Simulation summary

formula  symmetry  case  theory  remark  result
Sr2Ti3O8  C2/m, No. 12  scandium on the titanium site (Sc_Ti) (site 2 of 2), site fraction 1/6  HSE06  doubtful: it includes the strain energy of another functional's geometry  substitution energy 2.33 eV
Hf3Zr3C2N4  P3m1, No. 156  neutral zirconium vacancy (V_Zr) (site 3 of 3), 36-atom supercell, referenced to the pure elements  vdW-DF3-opt1  doubtful: it includes the strain energy of another functional's geometry  defect formation energy 5.40 eV
CsZnTlF4  Fmm2  -  HSE06  -  calculated band gap 5.46 eV
Sc4PtNi3(11-20) surface  R-3m, No. 166  thickness t = 11.2 Å  r²SCAN  -  mean distance to the nearest neighbour 2.642 Å; distance between the film's outermost nuclei 9.084 Å; shortest distance between two atoms 2.523 Å
WMoSTe3  Cm, No. 8  iodine on the tellurium site (I_Te) (site 1 of 3), site fraction 1/12  rVV10  doubtful: it relaxed to a cell whose proportions differ from the given one's by over 8%  substitution energy 0.32 eV
GaAlNP  Cm, No. 8  neutral gallium vacancy (V_Ga) (next to 2 N), 36-atom supercell, referenced to the pure elements  LDA  doubtful: it includes the strain energy of another functional's geometry  defect formation energy 3.22 eV
In2Ga3PAs4  Cm, No. 8  neutral gallium vacancy (V_Ga) (next to 2 As and 2 P), 30-atom supercell, referenced to the pure elements  SevenNet-0+D3(BJ) (machine-learned potential)  -  defect formation energy 2.16 eV
Zr5Te6  P-3m1, No. 164  bismuth on the zirconium site (Bi_Zr) (site 2 of 4), site fraction 1/15  SG4  -  density of states within about 0.4 eV of the Fermi level 0.583 states/eV per atom